Compound	Symmetry	System	Theory	Computed bandgap [eV]
HfZr₆TiN₈	#10	uniaxially strained by +3% along [010], zero transverse strain	DFT (PBEsol)	0.0